r2SCAN run on W₂Ru₅Ir [Amm2] finished: σ_abs/V for a small spherical nanoparticle in water at λ = 400–700 nm = 6.1 μm²/μm³, σ_abs/V for a small spherical nanoparticle in water at λ = 700–1350 nm = 3.4 μm²/μm³
r2SCAN run on Ba₆Sr₂Ca [P2₁/m] finished: stiffness matrix element C46 = 0.1 GPa
r2SCAN run on Sc₃Pt₂Zn [P-3m1] finished: reflectance trough wavelength = 440 nm, reflectivity at the dip wavelength = 24 %
r2SCAN+U+rVV10 run on RbVCl₃ [P6₃/mmc] finished: ΔE to next VB (same spin) = 0.00 eV
r2SCAN run on PdPt₁₄Al [Amm2] finished: calculated E_gap = 0.00 eV
r2SCAN+U run on MnWO₃F₂ [Cmcm] finished: bulk-to-shear modulus ratio = 2.17, longitudinal wave velocity = 5.16 km s⁻¹, transverse wave speed cT = 2.76 km s⁻¹, Debye velocity = 3.08 km s⁻¹, Debye temperature = 387 K, minimum lattice thermal conductivity κ_min = 1.1 W/(m K)
r2SCAN run on SrCaAu₂ [P4/mmm] finished: calculated E_gap = 0.00 eV
r2SCAN run on bismuth oxysulphide (Bi₂O₂S) [P-3m1] finished: calculated smallest direct gap = 2.33 eV, calculated energy gap including spin-orbit interaction = 1.46 eV
r2SCAN run on LaPd₂SnP [P4/nmm] finished: total DOS at the Fermi energy calculated with SOC = 0.38 per eV per atom
r2SCAN run on La₂Ni₄AuGe₃ [P-4m2] finished: partial DOS of La 5d states at EF per eV and La atom = 0.71, partial DOS of La 4f states at EF per eV and La atom = 0.086, partial DOS of Ni 3d states at EF per eV and Ni atom = 0.74, partial DOS of Au 5d states at EF per eV and Au atom = 0.18, partial DOS of Ge 4s states at EF per eV and Ge atom = 0.045, partial DOS of Ge 4p states at EF per eV and Ge atom = 0.55
r2SCAN+U run on Cu3Cr4(PO4)6 [P-1] finished: conduction-band density-of-states effective mass = 14 m0, CB effective density of states at 300 K = 1.3e+21 cm⁻³, separation between the lowest conduction band and the next one of the same spin = 0.09 eV, effective mass of holes = 33 m0, effective hole mass for density of states calculations = 13 m0, Nv at 300 K = 1.1e+21 cm⁻³
HSE06 run on C5H8N4O2 [Pca21] finished: calculated smallest direct gap = 6.40 eV, calculated energy gap including spin-orbit interaction = 6.40 eV
HSE06 run on CaGaSb [Cmcm] finished: calculated energy gap including spin-orbit interaction = 0.00 eV
r2SCAN+rVV10 run on Ba₆NiPd₂ [C2/m] (remark: metallic, and in good metals electrons carry most of the heat) finished: bulk-to-shear modulus ratio = 2.18, longitudinal wave velocity = 2.17 km s⁻¹, transverse wave speed cT = 1.16 km s⁻¹, Debye velocity = 1.29 km s⁻¹, Debye temperature = 109 K, minimum lattice thermal conductivity κ_min = 0.20 W/(m K)
r2SCAN run on Y6Rh5Ag [Immm] finished: V/N = 20.5 Å³ per atom
r2SCAN run on Sr₃CdRhO₆ [R-3c] finished: Rh atomic magnetic moment μ(Rh) = 0.51 μB